Calculated properties

Calculations on Al2NP (#166) (+1.5% uniaxial strain parallel to [1-100]) with DFT-PBEsol yield an electronic DOS in a window of about ±0.2 eV centered on the Fermi energy of 0.206 states/eV per atom, an avg. Fermi velocity vF of 8.154 10⁵ m/s, an energy difference ΔE with respect to the unstrained lattice of 0.105 meV per atom and a σ (uniaxial, tension positive) of 0.437 GPa.
With WC, we obtain for VCrH (vanadium chromium hydride) (#8) (+3% equibiaxial strain in (001)) an electronic DOS in a window of about ±0.2 eV centered on the Fermi energy of 0.625 states/eV per atom and an avg. Fermi velocity vF of 2.929 10⁵ m/s.
Calculations on HfO2 (hafnium oxide) (#61) with DFT-PBE yield a longest Hf bond length in the first coordination shell of 2.234 Å.
Calculations on ordered Sn0.5Si0.5C (#186) (under uniaxial strain of +1.5% in the [11-20] direction, other dimensions fixed) with DFT (LDA) yield a hole conductivity effective mass (directional harmonic mean) of 0.507 m0.
Calculations on LiGaSTe (Aem2) with PET-OMat-S (machine-learned potential) yield a V/N of 25.5 Å³/atom.
Calculations on ZrMo3N4 (P-3m1) (+2.25% shear strain between [1-100] and [0001]) with SevenNet-0 (machine-learned potential) yield an energy difference ΔE with respect to the unstrained lattice of 1.781 meV per atom and a tangential stress of 2.392 GPa.
With DFT (LDA), we obtain for InAlN2 (R-3m) a theoretical direct gap Eg,dir of 2.235 eV. In the lab, Al0.5In0.5N (alloy, wurtzite, P63mc) shows an optical gap of 2.56 eV (film, sputtered on sapphire, degenerate n-type 10^20-10^21 cm-3, Burstein-Moss shifted).
Calculations on CsCl (cesium chloride) (#221) (-4.5% equibiaxial strain in (110)) with AM05 yield a theoretical direct gap Eg,dir of 5.430 eV. As measured, unstrained CsCl (Pm-3m) has a band gap of 8.3 eV.
With DFT-PBE, we obtain for GeSi5C6 (#156) (-3% equibiaxial strain in (0001)) a strain perpendicular to the (0001) plane of 0.655 %.
With DFT-PBEsol, we obtain for CuAgB2H8 (P3m1) (remark: doubtful) a hole conductivity effective mass (directional harmonic mean) of 0.834 m0.
With PBE+U, we obtain for Fe3TbB4O12 (#5) a lattice constant a of 7.543 Å, a lattice parameter b of 9.639 Å, a unit-cell parameter c of 6.118 Å and a lattice parameter β (conventional cell) of 112.7 deg.
With PET-MAD-S 1.6 (machine-learned potential), we obtain for CaHfS3 (calcium hafnium sulfide) (#156) (in the SrHfS3 lattice) a lowest q = 0 optical phonon frequency ν_opt (minus sign if imaginary) of 80.71 cm-1.